First-principles data

formula	space group	case	method	remark	result
baddeleyite (ZrO₂)	-	Fe atom occupying a Zr lattice site, charge -2, spin 2, about C1 symmetry, nucleus: O with 3 Zr at 2.11 to 2.21 Å and 1 Fe at 2.24 Å, 2.24 Å from the atom with the most spin, mean of 2 alike	r²SCAN on HSE06 geometries	-	¹⁷O quadrupole coupling constant -0.75 MHz; spin density integrated over the atom's Voronoi cell 0.031 electrons
polar orthorhombic HfO₂	Pca2₁, orthorhombic	defect pair of an O interstitial and a Ti atom occupying a Hf lattice site, charge +1, spin 1/2, about C1 symmetry, nucleus: O with 1 Ti at 1.99 Å and 2 Hf at 2.09 to 2.12 Å, 3.34 Å from the atom with the most spin	r²SCAN on HSE06 geometries	this charge is never the stable one; the electron may be partly the host's own	¹⁷O quadrupole coupling constant -2.31 MHz; spin density integrated over the atom's Voronoi cell 0.027 electrons
corundum (Al₂O₃)	-	defect pair of a N atom occupying an O lattice site and a Ge atom occupying an Al lattice site, charge -1, spin 1/2, about C1 symmetry, nucleus: O with 3 Al at 1.81 to 1.94 Å and 1 Ge at 2.20 Å, 2.2 Å from the atom with the most spin	r²SCAN on HSE06 geometries	this charge is never the stable one	¹⁷O quadrupole coupling constant 1.99 MHz; spin density integrated over the atom's Voronoi cell 0.053 electrons
zircon (ZrSiO₄)	-	defect pair of an O monovacancy and a N atom occupying an O lattice site, charge +2, spin 1/2, about Cs symmetry, nucleus: O with 1 Si at 1.63 Å and 2 Zr at 2.15 to 2.21 Å, 2.97 Å from the atom with the most spin, mean of 2 alike	DD-PBE0 on HSE06 geometries	the sign means little, as η is near 1	¹⁷O quadrupole coupling constant -2.62 MHz
A-type La₂O₃	-	Cr atom occupying a La lattice site, charge +1, spin 1, about C3v symmetry, nucleus: O with 1 Cr at 1.82 Å and 3 La at 2.40 to 2.41 Å, 1.82 Å from the atom with the most spin	r²SCAN on HSE06 geometries	-	¹⁷O quadrupole coupling constant -3.95 MHz; spin density integrated over the atom's Voronoi cell 0.066 electrons
rutile TiO₂	P4₂/mnm, tetragonal	Rh atom occupying a Ti lattice site, charge +1, spin 1, about Cs symmetry, nucleus: O with 2 Ti at 1.95 to 1.96 Å and 1 Rh at 1.99 Å, 1.99 Å from the atom with the most spin	r²SCAN on HSE06 geometries	-	¹⁷O quadrupole coupling constant -3.87 MHz; spin density integrated over the atom's Voronoi cell 0.069 electrons
ordered Hf₀.₅Zr₀.₅O₂	Pc, monoclinic	Pt atom occupying a Hf lattice site, polar orthorhombic phase, Hf and Zr in alternate (001) planes, charge +1, spin 1/2, about C1 symmetry, nucleus: O with 2 Zr at 2.05 to 2.15 Å and 1 Hf at 2.14 Å, 2.9 Å from the atom with the most spin	r²SCAN on HSE06 geometries	-	¹⁷O quadrupole coupling constant 2.04 MHz; spin density integrated over the atom's Voronoi cell 0.013 electrons
wurtzite ZnO	P63mc	N on O's site next to Na on Zn's site, charge +2, spin 1, about C1 symmetry, nucleus: O with 4 Zn at 1.93 to 1.98 Å, 2.99 Å from the atom with the most spin	r²SCAN on HSE06 geometries	-	¹⁷O quadrupole coupling constant -0.60 MHz; spin density integrated over the atom's Voronoi cell 0.017 electrons
beta-Ga2O3	C2/m	Ir on Ga's site, charge +1, spin 1/2, on the Ga site with 6 O at a mean 2.00 Å, about Cs symmetry, nucleus: O with 3 Ga at 1.91 to 2.14 Å and 1 Ir at 1.99 Å, 1.99 Å from the atom with the most spin	r²SCAN on HSE06 geometries	-	¹⁷O quadrupole coupling constant 3.41 MHz; spin density integrated over the atom's Voronoi cell 0.033 electrons
alpha-quartz SiO₂	P3₂21, trigonal	defect pair of a Sn atom occupying a Si lattice site and a S atom occupying an O lattice site, charge -1, spin 1/2, about C1 symmetry, nucleus: O with 1 Si at 1.57 Å and 1 Sn at 2.00 Å, 2.0 Å from the atom with the most spin	r²SCAN on HSE06 geometries	-	¹⁷O quadrupole coupling constant -4.78 MHz; spin density integrated over the atom's Voronoi cell 0.008 electrons
cubic GaAs	-	defect pair of a Si atom occupying a Ga lattice site and an O atom occupying an As lattice site, charge -1, spin 1/2, about Cs symmetry, nucleus: O with 1 Si at 1.60 Å and 1 Ga at 1.95 Å, part of the defect, 2.95 Å from the atom with the most spin	r²SCAN on HSE06 geometries	this charge is never the stable one	¹⁷O quadrupole coupling constant -6.10 MHz; spin density integrated over the atom's Voronoi cell 0.029 electrons
MgO	Fm-3m	F on O's site next to Ga on Mg's site, charge +1, spin 1/2, about C4v symmetry, nucleus: O with 1 Ga at 1.94 Å and 5 Mg at 2.15 Å, 1.94 Å from the atom with the most spin	r²SCAN on HSE06 geometries	this charge is never the stable one	¹⁷O quadrupole coupling constant -2.54 MHz; spin density integrated over the atom's Voronoi cell 0.020 electrons